DFT-r2SCAN predicts that CaIr6Si4 (P-6m2) has a modulus of elasticity in shear of 111 GPa, a Young modulus of 291 GPa, a Poisson ratio of 0.30, a crystal density of 13.4 g cm⁻³, a bulk modulus of elasticity of 247 GPa and a universal anisotropy index A^U of 0.02.
DFT-r2SCAN gives Sr2TaIr4Ge3 (P-4m2) a modulus of elasticity in shear of 55.4 GPa, a Young modulus of 145 GPa, a Poisson ratio of 0.31, a crystal density of 11.6 g cm⁻³, a bulk modulus of elasticity of 130 GPa and a universal anisotropy index A^U of 0.34.
r²SCAN+rVV10 predicts that RhVSe4 (Cm) has a modulus of elasticity in shear of 24.3 GPa, a Young modulus of 61.8 GPa, a Poisson ratio of 0.27, a crystal density of 6.42 g cm⁻³, a bulk modulus of elasticity of 33.4 GPa and a universal anisotropy index A^U of 4.6.
r²SCAN+U gives CaVP4O12 (C2/c) a modulus of elasticity in shear of 30.2 GPa, a Young modulus of 76.0 GPa, a Poisson ratio of 0.26, a crystal density of 2.85 g cm⁻³, a bulk modulus of elasticity of 50.2 GPa and a universal anisotropy index A^U of 2.0.
DFT-r2SCAN gives NdAu3Al7 (R-3c) a modulus of elasticity in shear of 71.5 GPa, a Young modulus of 176 GPa, a Poisson ratio of 0.23, a crystal density of 7.66 g cm⁻³, a bulk modulus of elasticity of 110 GPa and a universal anisotropy index A^U of 0.23.
DFT-r2SCAN predicts that SrSiTeO6 (P312) has a modulus of elasticity in shear of 63.6 GPa, a Young modulus of 163 GPa, a Poisson ratio of 0.28, a crystal density of 4.88 g cm⁻³, a bulk modulus of elasticity of 112 GPa and a universal anisotropy index A^U of 1.3.
DFT-r2SCAN gives LiSr2ReO6 (I4/m) a modulus of elasticity in shear of 40.4 GPa, a Young modulus of 107 GPa, a Poisson ratio of 0.32, a crystal density of 6.33 g cm⁻³, a bulk modulus of elasticity of 98.7 GPa and a universal anisotropy index A^U of 0.47.
DFT-r2SCAN predicts that Pt3AuZn2 (P4/mmm) has a modulus of elasticity in shear of 52.2 GPa, a Young modulus of 144 GPa, a Poisson ratio of 0.38, a crystal density of 17 g cm⁻³, a bulk modulus of elasticity of 198 GPa and a universal anisotropy index A^U of 1.2.
DFT-r2SCAN gives CaLaYAg (P4mm) a modulus of elasticity in shear of 18.1 GPa, a Young modulus of 45.8 GPa, a Poisson ratio of 0.26, a crystal density of 4.96 g cm⁻³, a bulk modulus of elasticity of 32.2 GPa and a universal anisotropy index A^U of 0.32.
DFT-r2SCAN predicts that KNaGeO3 (Pna21) has a modulus of elasticity in shear of 26.8 GPa, a Young modulus of 68.2 GPa, a Poisson ratio of 0.27, a crystal density of 3.47 g cm⁻³, a bulk modulus of elasticity of 49.6 GPa and a universal anisotropy index A^U of 0.69.
DFT-r2SCAN predicts that Y4Ru3In (P4/mmm) has a modulus of elasticity in shear of 42.1 GPa, a Young modulus of 111 GPa, a Poisson ratio of 0.32, a crystal density of 7.58 g cm⁻³, a bulk modulus of elasticity of 102 GPa and a universal anisotropy index A^U of 0.05.
DFT-r2SCAN gives MgPt9Sn2 (P4/mmm) a modulus of elasticity in shear of 75.3 GPa, a Young modulus of 203 GPa, a Poisson ratio of 0.34, a crystal density of 17.6 g cm⁻³, a bulk modulus of elasticity of 217 GPa and a universal anisotropy index A^U of 0.12.
DFT-r2SCAN gives EuAu (Pnma) a modulus of elasticity in shear of 20.7 GPa, a Young modulus of 54.8 GPa, a Poisson ratio of 0.32, a crystal density of 10.7 g cm⁻³, a bulk modulus of elasticity of 51.4 GPa and a universal anisotropy index A^U of 0.43.
DFT-r2SCAN predicts that Fe2Al (Pnma) has a modulus of elasticity in shear of 70.4 GPa, a Young modulus of 181 GPa, a Poisson ratio of 0.29, a crystal density of 6.18 g cm⁻³, a bulk modulus of elasticity of 143 GPa and a universal anisotropy index A^U of 1.1.
DFT-r2SCAN gives Rh6Zn5Sn (Cmmm) a modulus of elasticity in shear of 86.1 GPa, a Young modulus of 225 GPa, a Poisson ratio of 0.31, a crystal density of 10.6 g cm⁻³, a bulk modulus of elasticity of 194 GPa and a universal anisotropy index A^U of 0.42.
DFT-r2SCAN predicts that Ti8Bi2Te (C2/m) has a modulus of elasticity in shear of 50.2 GPa, a Young modulus of 129 GPa, a Poisson ratio of 0.29, a crystal density of 7.46 g cm⁻³, a bulk modulus of elasticity of 101 GPa and a universal anisotropy index A^U of 0.84.
DFT-r2SCAN predicts that Ho4CoCd (F-43m) has a modulus of elasticity in shear of 26.9 GPa, a Young modulus of 70.7 GPa, a Poisson ratio of 0.31, a crystal density of 9.46 g cm⁻³, a bulk modulus of elasticity of 62.4 GPa and a universal anisotropy index A^U of 0.00.
r²SCAN+rVV10 predicts that BaCuInSe3 (Cmcm) has a modulus of elasticity in shear of 23.1 GPa, a Young modulus of 60.4 GPa, a Poisson ratio of 0.31, a crystal density of 6.23 g cm⁻³, a bulk modulus of elasticity of 51.6 GPa and a universal anisotropy index A^U of 0.42.
DFT-r2SCAN gives NaAgC2 (P4/mmm) a modulus of elasticity in shear of 20.2 GPa, a Young modulus of 52.3 GPa, a Poisson ratio of 0.29, a crystal density of 3.50 g cm⁻³, a bulk modulus of elasticity of 27.5 GPa and a universal anisotropy index A^U of 21.
r²SCAN+rVV10 predicts that Ga2TeSeS (Cc) has a modulus of elasticity in shear of 20.0 GPa, a Young modulus of 50.2 GPa, a Poisson ratio of 0.26, a crystal density of 4.86 g cm⁻³, a bulk modulus of elasticity of 30.7 GPa and a universal anisotropy index A^U of 0.96.
r²SCAN+rVV10 predicts that Ta3SiTe6 (Pnma) has a modulus of elasticity in shear of 26.8 GPa, a Young modulus of 65.9 GPa, a Poisson ratio of 0.23, a crystal density of 8.52 g cm⁻³, a bulk modulus of elasticity of 33.6 GPa and a universal anisotropy index A^U of 3.6.
DFT-r2SCAN predicts that RhIr2Pt (R3m) has a modulus of elasticity in shear of 162 GPa, a Young modulus of 416 GPa, a Poisson ratio of 0.28, a crystal density of 19.7 g cm⁻³, a bulk modulus of elasticity of 322 GPa and a universal anisotropy index A^U of 0.26.
In the lab, MnS2 (hauerite (pyrite type), Pa-3) shows a density of 3.463 g/cm³ (natural mineral, specific gravity). In the lab, MnS2 (hauerite, Pa-3) shows a bulk modulus of 76 GPa (static compression). r²SCAN+rVV10 predicts that MnS2 (P-3m1) has a modulus of elasticity in shear of 25.0 GPa, a Young modulus of 61.2 GPa, a Poisson ratio of 0.23, a crystal density of 3.62 g cm⁻³, a bulk modulus of elasticity of 27.6 GPa and a universal anisotropy index A^U of 5.9.
DFT-r2SCAN predicts that YNiGa6 (P4/mmm) has a modulus of elasticity in shear of 36.5 GPa, a Young modulus of 96.9 GPa, a Poisson ratio of 0.33, a crystal density of 6.82 g cm⁻³, a bulk modulus of elasticity of 92.8 GPa and a universal anisotropy index A^U of 0.32.
DFT-r2SCAN predicts that CaPd7Ge2 (I4/mmm) has a modulus of elasticity in shear of 40.0 GPa, a Young modulus of 109 GPa, a Poisson ratio of 0.36, a crystal density of 9.26 g cm⁻³, a bulk modulus of elasticity of 132 GPa and a universal anisotropy index A^U of 0.52.
r²SCAN+rVV10 gives BaCaZnSb2 (Cmc21) a modulus of elasticity in shear of 26.2 GPa, a Young modulus of 64.9 GPa, a Poisson ratio of 0.24, a crystal density of 5.19 g cm⁻³, a bulk modulus of elasticity of 40.1 GPa and a universal anisotropy index A^U of 0.56.
r²SCAN+U gives CaBiCr2O8 (F222) a modulus of elasticity in shear of 32.0 GPa, a Young modulus of 86.8 GPa, a Poisson ratio of 0.35, a crystal density of 4.81 g cm⁻³, a bulk modulus of elasticity of 96.4 GPa and a universal anisotropy index A^U of 4.0.
DFT-r2SCAN gives Sc4Ni2IrCu (R-3m) a modulus of elasticity in shear of 56.1 GPa, a Young modulus of 146 GPa, a Poisson ratio of 0.30, a crystal density of 7.07 g cm⁻³, a bulk modulus of elasticity of 122 GPa and a universal anisotropy index A^U of 0.00.
DFT-r2SCAN predicts that Ag2Mn2AlS6 (C2/m) has a modulus of elasticity in shear of 22.1 GPa, a Young modulus of 59.1 GPa, a Poisson ratio of 0.34, a crystal density of 4.45 g cm⁻³, a bulk modulus of elasticity of 52.3 GPa and a universal anisotropy index A^U of 4.3.
DFT-r2SCAN predicts that Rh3Zn (I4/mmm) has a modulus of elasticity in shear of 100 GPa, a Young modulus of 264 GPa, a Poisson ratio of 0.31, a crystal density of 11.4 g cm⁻³, a bulk modulus of elasticity of 235 GPa and a universal anisotropy index A^U of 0.61.
r²SCAN+U gives Ni(SO4)2 (R3) a modulus of elasticity in shear of 14.0 GPa, a Young modulus of 34.6 GPa, a Poisson ratio of 0.23, a crystal density of 2.74 g cm⁻³, a bulk modulus of elasticity of 21.7 GPa and a universal anisotropy index A^U of 0.19.
DFT-r2SCAN predicts that V6MnGe (Pm-3) has a modulus of elasticity in shear of 102 GPa, a Young modulus of 254 GPa, a Poisson ratio of 0.25, a crystal density of 6.87 g cm⁻³, a bulk modulus of elasticity of 166 GPa and a universal anisotropy index A^U of 0.04.